{"compound": "ring opening of adsorbed cyclo[CCHCHCHCHCH] to CHCHCHCHCCH* on Mo(111)", "method": "RPBE//rev-vdW-DF2", "remark": "not checked against measurements", "energy change of the surface reaction, each species adsorbed on its own [eV]": -0.40}
{"compound": "amorphous SiO₂ with a methylated surface, used as a model of SiOCH, having 2.8 Si-CH₃ and 1.4 OH per square nanometer", "system": "reaction benzaldehyde → C7H6O(CH3)* (in which the surface's Si-C bond parts, with what it took from the surface in brackets), lateral cell area: 1.45 nm²", "method": "rev-vdW-DF2//r²SCAN+rVV10", "remark": "not checked against measurements; one patch of a glass that a learned potential made; the slab may have a lower form", "E(adsorbed products) − E(separated reactants) [eV]": -1.51}
{"compound": "the reaction SiHOH* → SiOH* + H* on Ru(0001)", "method": "optB88-vdW//rev-vdW-DF2", "remark": "not checked against measurements; a bond is so stretched that an adsorbate may be little more than its pieces", "energy change of the surface reaction, each species adsorbed on its own [eV]": -0.16}
{"compound": "surface reaction IrI(ads) → Ir(ads) + I(ads) on Ir(111)", "method": "r²SCAN+rVV10//rev-vdW-DF2", "remark": "this method puts whole depositions too far uphill", "energy change of the surface reaction, each species adsorbed on its own [eV]": 0.11}